Simulation summary

Crystal & Symmetry & System & Functional & Mean outward relaxation of the nearest neighbours around the defect [Å] & Maximum atomic displacement in the host lattice [Å] \\
\hline
rhombohedral ordered Ge$_{0.1}$Si$_{0.9}$ & No. 160 & neutral Ge$_\text{Si}$ (site 3 of 9), 30-atom host supercell & GGA-PBEsol & 0.038 & 0.040 \\
B2 AuMg & Pm-3m & neutral Mg vacancy, 32-atom cell & GGA-PBE & -0.018 & 0.051 \\
tetragonal scheelite BVO & - & neutral Vac$_\text{Bi}$, 24-atom host supercell & r²SCAN & 0.234 & 0.657 \\
alpha-cristobalite silicon dioxide & No. 96 & neutral V$_\text{O}$, 24-atom host supercell & GGA-PBEsol & -0.299 & 0.830 \\
rhombohedral LaAlH$_{6}$ & No. 166 & neutral V$_\text{La}$, 64-atom host supercell & GGA-PBEsol & 0.052 & 0.137 \\
orthorhombic ordered W$_{0.5}$Mo$_{0.5}$Te$_{2}$ & No. 51 & neutral Te$_\text{Mo}$, 24-atom host supercell & rev-vdW-DF2 & 0.316 & 0.483 \\
WMo3Te8 & Pmm2 & neutral Mo vacancy (site 2 of 3), 24-atom cell & r2SCAN+rVV10 & -0.060 & 0.268 \\
trigonal LiAg & No. 156 & neutral V$_\text{Ag}$ (site 1 of 2), 36-atom host supercell & GGA-PBE & -0.032 & 0.052 \\
Ge3Si3N8 & P-6 & neutral Ge vacancy, 42-atom cell & GGA-PBEsol & 0.032 & 0.226 \\
WMo3Se8 & Pmm2 & neutral Se vacancy (site 1 of 4), 24-atom cell & rev-vdW-DF2 & -0.046 & 0.054 \\
spinel CdIn2O4 & Fd-3m & neutral Cd vacancy, 28-atom cell & r²SCAN & 0.114 & 0.127 \\
hexagonal Hf$_{2}$Zr$_{3}$Pb & No. 187 & neutral V$_\text{Pb}$, 24-atom host supercell & GGA-PBEsol & -0.010 & 0.464 \\
chalcopyrite lithium indium telluride & - & neutral Te$_\text{In}$, 32-atom host supercell & GGA-PBEsol & 0.266 & 0.359 \\
CuAu-I-type GaSb$_{0.5}$As$_{0.5}$ & - & neutral As$_\text{Ga}$, 32-atom host supercell & GGA-PBE & 0.102 & 0.198 \\
sodalite-type tetracalcium trialuminate & - & neutral V$_\text{O}$ (4-fold site), 46-atom host supercell & GGA-PBE & 0.132 & 0.132 \\
tetragonal potassium tetrachloropalladate & No. 123 & neutral V$_\text{K}$, 28-atom host supercell & r²SCAN & 0.059 & 0.151 \\
SnSi7 & P-43m & neutral Si-on-Sn antisite, 32-atom cell & r²SCAN & -0.167 & 0.167 \\
fcc copper & - & neutral V$_\text{Cu}$, 27-atom host supercell & GGA-PBEsol & -0.024 & 0.024 \\
Nb$_{2}$CP MAX phase & - & neutral V$_\text{Nb}$, 32-atom host supercell & r²SCAN & -0.012 & 0.090 \\
rutile (titania) & - & neutral V$_\text{Ti}$, 24-atom host supercell & GGA-PBEsol & 0.163 & 0.427 \\
hexagonal ordered W$_{0.75}$Mo$_{0.25}$S$_{2}$ & No. 187 & neutral S$_\text{W}$ (site 2 of 2), 48-atom host supercell & PBE+D3(BJ) & 0.013 & 0.064 \\
4H-ZnS & P63mc & neutral Zn vacancy (site 2 of 2), under +1.6% of biaxial strain in the (0001) plane, 32-atom cell & GGA-PBEsol & -0.032 & 0.096 \\
orthorhombic Pb$_{3}$Se$_{2}$Te & No. 71 & neutral V$_\text{Te}$, 30-atom host supercell & r²SCAN & -0.111 & 0.248 \\
Cu6ZnGe & P-6m2 & neutral Cu vacancy (site 2 of 2), 24-atom cell & GGA-PBEsol & -0.029 & 0.099 \\